Q: What does HISS + one-dimensional multiphonon theory with HSE06 coupling give for Al on Ga's site next to a vacancy of N in wurtzite GaN (space group P63mc) (net spin 0 μB at charge +3 and 1 μB at charge +2) (remark: one charge is never the lowest (negative U); the pair isn't bound at some charges; from an extrapolated curve; other routes probably dominate; such values missed their lab check badly, and real capture can be far faster)?
A: The direct multiphonon capture cross-section at 300 K (electron capture at charge +3) is 1.4e-22 cm².

Task: estimate the HISS + one-dimensional multiphonon theory with HSE06 coupling result for La on Hf's site next to interstitial Cu in monoclinic HfO2 (space group P21/c) (net spin 0 μB at charge 0 and 1 μB at charge -1, in a metastable form at charge 0) (remark: one charge is never the lowest (negative U); from an extrapolated curve; such values missed their lab check badly, and real capture can be far faster).
Answer: direct multiphonon capture cross-section at 300 K (electron capture at charge 0) 8.3e-15 cm²

Q: What does r2SCAN + one-dimensional multiphonon theory with HSE06 coupling give for F substituting for O in hexagonal GeO2 (total spin moment of 1 μB in the 0 charge state and 0 μB in the -1 charge state, with a metastable structure in the 0 charge state) (remark: one charge is never the lowest (negative U); it has rearranged away from the named sites; one vibration describes it poorly; such values missed their lab check badly, and real capture can be far faster)?
A: The direct multiphonon capture cross-section at 300 K (electron capture at charge 0) is 1.8e-16 cm².

Q: What does DD-r2SCAN + one-dimensional multiphonon theory with HSE06 coupling give for Zn on In's site next to a vacancy of In in bixbyite In2O3 (space group Ia-3) (on the In site with 6 O neighbours at a mean 2.18 Å and the In site with 6 O neighbours at a mean 2.19 Å, net spin 4 μB at charge +2 and 3 μB at charge +1) (remark: the same atoms are lower as another defect; the spin is unsure; from an extrapolated curve; other routes probably dominate; such values missed their lab check badly, and real capture can be far faster)?
A: The direct multiphonon capture cross-section at 300 K (electron capture at charge +2) is 1.1e-18 cm².

Q: What does DD-r2SCAN + one-dimensional multiphonon theory with HSE06 coupling give for Hg substituting for Ti in tetragonal SrTiO3 (total spin moment of 0 μB in the 0 charge state and 1 μB in the -1 charge state, with a metastable structure in the 0 charge state) (remark: one charge is never the lowest (negative U); depends on the cell's size; may include a distortion of the host itself; such values missed their lab check badly, and real capture can be far faster)?
A: The direct multiphonon capture cross-section at 300 K (electron capture at charge 0) is 1.3e-18 cm².

Task: estimate the HISS + one-dimensional multiphonon theory with HSE06 coupling result for a defect pair of a vacancy on the Zn sublattice and Ag substituting for Zn in ZnO (total spin moment of 1 μB in the -2 charge state and 0 μB in the -3 charge state) (remark: the pair isn't bound at some charges; an unsure charge correction; such values missed their lab check badly, and real capture can be far faster).
Answer: direct multiphonon capture cross-section at 300 K (electron capture at charge -2) 6.2e-18 cm²

Q: What does HISS + one-dimensional multiphonon theory with HSE06 coupling give for a defect pair of a Te substitutional and a Se substitutional in Si (total spin moment of 1 μB in the +1 charge state and 0 μB in the 0 charge state) (remark: depends on the cell's size; from an extrapolated curve; other routes probably dominate; such values missed their lab check badly, and real capture can be far faster)?
A: The direct multiphonon capture cross-section at 300 K (electron capture at charge +1) is 4.4e-15 cm².

Q: What does DD-r2SCAN + one-dimensional multiphonon theory with HSE06 coupling give for La substituting for Hf in ordered Hf0.5Zr0.5O2 (space group Pc, monoclinic) (total spin moment of 2 μB in the +1 charge state and 1 μB in the 0 charge state) (remark: the same atoms are lower as another defect; the host also self-traps holes; from an extrapolated curve; near or past the s-wave limit, so it only shows fast capture; such values missed their lab check badly, and real capture can be far faster)?
A: The direct multiphonon capture cross-section at 300 K (hole capture at charge 0) is 3.8e-14 cm².

Q: What does HSE06 + one-dimensional multiphonon theory give for K on Ga's site in beta-Ga2O3 (space group C2/m) (on the Ga site with 6 O neighbours at a mean 2.00 Å, net spin 1 μB at charge +1 and 0 μB at charge 0) (remark: the same atoms are lower as another defect; the carrier changes its orbital on the way; the host also self-traps holes; from an extrapolated curve; such values missed their lab check badly, and real capture can be far faster)?
A: The direct multiphonon capture cross-section at 300 K (hole capture at charge 0) is 2.3e-15 cm², the direct multiphonon capture cross-section at 150 K (hole capture at charge 0) is 3.8e-15 cm², the direct multiphonon capture cross-section at 450 K (hole capture at charge 0) is 1.7e-15 cm², the direct multiphonon capture coefficient at 300 K (hole capture at charge 0) is 1.4e-08 cm³/s and the activation energy of the capture cross-section near 300 K (hole capture at charge 0) is -0.02 eV.

Q: What does HISS + one-dimensional multiphonon theory with HSE06 coupling give for C on Si's site next to a vacancy of N in beta-Si3N4 (space group P63/m) (on the N site with 3 Si neighbours at a mean 1.74 Å, net spin 1 μB at charge -2 and 0 μB at charge -3, in a metastable form at charge -2) (remark: it has rearranged away from the named sites; the same atoms are lower as another defect; from an extrapolated curve; other routes probably dominate; such values missed their lab check badly, and real capture can be far faster)?
A: The direct multiphonon capture cross-section at 300 K (hole capture at charge -3) is 8.5e-23 cm².

Q: What does DD-r2SCAN + one-dimensional multiphonon theory with HSE06 coupling give for a vacancy on the O sublattice in alpha-SnO (total spin moment of 1 μB in the +1 charge state and 0 μB in the 0 charge state) (remark: one charge is never the lowest (negative U); such values missed their lab check badly, and real capture can be far faster)?
A: The direct multiphonon capture cross-section at 300 K (hole capture at charge 0) is 5.9e-16 cm².

Q: What does HSE06 + one-dimensional multiphonon theory give for Au substituting for Sn in rutile SnO2 (space group P42/mnm, tetragonal) (total spin moment of 1 μB in the 0 charge state and 2 μB in the -1 charge state) (remark: the spin is unsure; depends on where the coupling is taken; such values missed their lab check badly, and real capture can be far faster)?
A: The direct multiphonon capture cross-section at 300 K (electron capture at charge 0) is 6.6e-18 cm², the direct multiphonon capture cross-section at 150 K (electron capture at charge 0) is 2.1e-18 cm², the direct multiphonon capture cross-section at 450 K (electron capture at charge 0) is 1.4e-17 cm², the direct multiphonon capture coefficient at 300 K (electron capture at charge 0) is 1.6e-10 cm³/s and the activation energy of the capture cross-section near 300 K (electron capture at charge 0) is 0.05 eV.

Task: estimate the DD-r2SCAN + one-dimensional multiphonon theory with HSE06 coupling result for Ti on Zr's site in monoclinic ZrO2 (space group P21/c) (net spin 1 μB at charge +1 and 0 μB at charge 0) (remark: the same atoms are lower as another defect; the host also self-traps holes; from an extrapolated curve; near or past the s-wave limit, so it only shows fast capture; such values missed their lab check badly, and real capture can be far faster).
Answer: direct multiphonon capture cross-section at 300 K (hole capture at charge 0) 5.8e-14 cm²

Task: estimate the DD-r2SCAN + one-dimensional multiphonon theory with HSE06 coupling result for vanadium substituting for Ti in anatase TiO2 (total spin moment of 1 μB in the +2 charge state and 0 μB in the +1 charge state) (remark: the same atoms are lower as another defect; the host also self-traps holes; from an extrapolated curve; such values missed their lab check badly, and real capture can be far faster).
Answer: direct multiphonon capture cross-section at 300 K (hole capture at charge +1) 9.9e-16 cm²

Q: What does r2SCAN + one-dimensional multiphonon theory with HSE06 coupling give for Si substituting for Y in cubic Y2O3 (Y site with 6 O ligands, mean bond length 2.28 Å, net spin moment 1 μB when the charge is 0 and 0 μB when it is -1, metastable geometry at charge 0) (remark: it has rearranged away from the named sites; one charge is never the lowest (negative U); such values missed their lab check badly, and real capture can be far faster)?
A: The direct multiphonon capture cross-section at 300 K (electron capture at charge 0) is 5.1e-14 cm².

Task: estimate the HSE06 + one-dimensional multiphonon theory result for B on C's site next to a vacancy of Si in 4H-SiC (space group P63mc) (on the hexagonal site of C and the quasi-cubic site of Si, net spin 1 μB at charge -2 and 0 μB at charge -3) (remark: the same atoms are lower as another defect; such values missed their lab check badly, and real capture can be far faster).
Answer: direct multiphonon capture cross-section at 300 K (electron capture at charge -2) 5.1e-20 cm², direct multiphonon capture cross-section at 150 K (electron capture at charge -2) 4.4e-21 cm², direct multiphonon capture cross-section at 450 K (electron capture at charge -2) 1.6e-19 cm², direct multiphonon capture coefficient at 300 K (electron capture at charge -2) 1e-12 cm³/s and activation energy of the capture cross-section near 300 K (electron capture at charge -2) 0.08 eV

Q: What does DD-r2SCAN + one-dimensional multiphonon theory with HSE06 coupling give for Zn on Ga's site next to a vacancy of Ga in InGaZnO4 (space group P2/m) (with its cations ordered, net spin 0 μB at charge -2 and 1 μB at charge -3, in a metastable form at charge -2) (remark: one charge is never the lowest (negative U); may be a broken-symmetry spin state; the pair isn't bound at some charges; the carrier changes its orbital on the way; from an extrapolated curve; such values missed their lab check badly, and real capture can be far faster)?
A: The direct multiphonon capture cross-section at 300 K (hole capture at charge -3) is 2.8e-15 cm².

Task: estimate the DD-r2SCAN + one-dimensional multiphonon theory with HSE06 coupling result for Tc substituting for Al in AlN (total spin moment of 4 μB in the 0 charge state and 5 μB in the -1 charge state, with a metastable structure in the 0 charge state) (remark: such values missed their lab check badly, and real capture can be far faster).
Answer: direct multiphonon capture cross-section at 300 K (electron capture at charge 0) 3.7e-22 cm²

Q: What does r2SCAN + one-dimensional multiphonon theory with HSE06 coupling give for a vacancy of O in wurtzite BeO (space group P63mc) (net spin 1 μB at charge -1 and 0 μB at charge -2) (remark: one charge is never the lowest (negative U); such values missed their lab check badly, and real capture can be far faster)?
A: The direct multiphonon capture cross-section at 300 K (electron capture at charge -1) is 1.8e-22 cm².

Task: estimate the DD-r2SCAN + one-dimensional multiphonon theory with HSE06 coupling result for Co substituting for La in hexagonal La2O3 (space group P-3m1, trigonal) (total spin moment of 4 μB in the 0 charge state and 3 μB in the -1 charge state) (remark: depends on where the coupling is taken; such values missed their lab check badly, and real capture can be far faster).
Answer: direct multiphonon capture cross-section at 300 K (electron capture at charge 0) 2.4e-24 cm²

Q: What does HISS + one-dimensional multiphonon theory with HSE06 coupling give for Sn substituting for Mg in MgO (total spin moment of 1 μB in the +1 charge state and 0 μB in the 0 charge state) (remark: one charge is never the lowest (negative U); from an extrapolated curve; such values missed their lab check badly, and real capture can be far faster)?
A: The direct multiphonon capture cross-section at 300 K (electron capture at charge +1) is 1.6e-14 cm².

Q: What does r2SCAN + one-dimensional multiphonon theory with HSE06 coupling give for a defect pair of a vacancy on the Si sublattice and Sn substituting for Si in quartz (SiO2) (space group P3221, trigonal) (total spin moment of 0 μB in the 0 charge state and 1 μB in the -1 charge state) (remark: a lower electronic state was found; the same atoms are lower as another defect; the carrier changes its orbital on the way; one vibration describes it poorly; from an extrapolated curve; such values missed their lab check badly, and real capture can be far faster)?
A: The direct multiphonon capture cross-section at 300 K (electron capture at charge 0) is 6.8e-17 cm².

Task: estimate the DD-r2SCAN + one-dimensional multiphonon theory with HSE06 coupling result for Ge on Zn's site in zinc-blende ZnS (space group F-43m) (net spin 0 μB at charge +2 and 1 μB at charge +1) (remark: from an extrapolated curve; other routes probably dominate; such values missed their lab check badly, and real capture can be far faster).
Answer: direct multiphonon capture cross-section at 300 K (electron capture at charge +2) 2e-18 cm²

Task: estimate the r2SCAN + one-dimensional multiphonon theory with HSE06 coupling result for a defect pair of a N substitutional and an Al substitutional in Ge (total spin moment of 1 μB in the -1 charge state and 0 μB in the -2 charge state) (remark: one charge is never the lowest (negative U); the carrier changes its orbital on the way; such values missed their lab check badly, and real capture can be far faster).
Answer: direct multiphonon capture cross-section at 300 K (electron capture at charge -1) 1.2e-15 cm²